Simulation summary

Crystal & Symmetry & System & Method & Remark & Result \\
\hline
CrVS4 & #187 & +1.5% biaxial (0001) strain at constant perpendicular cell length & r2SCAN+rVV10 & doubtful: the run may have ended in a false, metastable or unconverged electronic or spin state & density of states within about 0.2 eV of the Fermi level 0.406 states/eV per atom; spin polarisation near the Fermi level 37.87 %; largest spin moment on one atom 2.261 μB \\
W3Mo3B2P2 & #38 & under biaxial strain of +1% in the (001) plane & DFT-LDA & - & density of states within about 0.2 eV of the Fermi level 0.537 states/eV per atom; energy relative to the unstrained cell 3.401 meV/atom; mean in-plane stress, positive in tension 4.441 GPa \\
Pb5C3Ge2 & #160 & at 1 gigapascals & DFT (r2SCAN) & - & density of states within about 0.2 eV of the Fermi level 0.243 states/eV per atom \\
TaWMo2N4 & #156 & under uniaxial strain of -1.5% in the [0001] direction & DFT (PBE) & - & density of states within about 0.2 eV of the Fermi level 0.347 states/eV per atom \\
NiAs-type TiAs & - & - & DFT (PBE) & - & density of states within about 0.2 eV of the Fermi level 0.836 states/eV per atom; mean Fermi velocity 2.874 10⁵ m/s \\
TaMoN2 & #164 & - & DFT-LDA & - & density of states within about 0.2 eV of the Fermi level 0.392 states/eV per atom; mean Fermi velocity 6.185 10⁵ m/s \\
MgIn3 & P4/mmm & started as P4/mmm & DFT (PBE) & - & density of states within about 0.2 eV of the Fermi level 0.468 states/eV per atom; shear modulus (Hill average) 10.28 GPa; Young's modulus (Hill average) 28.16 GPa; elastic constant C11 53.27 GPa; elastic constant C12 25.54 GPa; elastic constant C13 28.64 GPa \\
HfZrTiN3 & #44 & under biaxial strain of +1.5% in the (001) plane & rev-vdW-DF2 & - & density of states within about 0.2 eV of the Fermi level 0.399 states/eV per atom; energy relative to the unstrained cell 7.999 meV/atom; mean in-plane stress, positive in tension 7.464 GPa \\
TiSnS2Se2 & - & sheet, isotropic in-plane strain of +0.5% & DFT (PBE) & - & density of states within about 0.2 eV of the Fermi level 0.156 states/eV per atom \\
Bi2TiAlO6 & #123 & - & PBEsol+U & - & density of states within about 0.2 eV of the Fermi level 0.273 states/eV per atom \\
SrPbRu2O6 & #121 & under biaxial strain of +1% in the (110) plane & WC & - & density of states within about 0.2 eV of the Fermi level 0.561 states/eV per atom; spin polarisation near the Fermi level -25.19 %; largest spin moment on one atom 1.008 μB \\
WCu & #123 & - & DFT (PBEsol) & - & density of states within about 0.2 eV of the Fermi level 0.774 states/eV per atom; mean Fermi velocity 5.005 10⁵ m/s \\